First-principles data

1. MgPb₃S₂Se₂(10-10) slab (R-3m), slab thickness = 4.7 Å: AM05 electron affinity 3.0 eV
2. Sr₂Ag₄BiSb₃ (P-4m2), point defect Pb_Sb (4-fold site), 1 in every 12 substituted: BEEF-vdW (remark: doubtful: it includes the strain energy of another functional's geometry) ΔE_sub 0.1 eV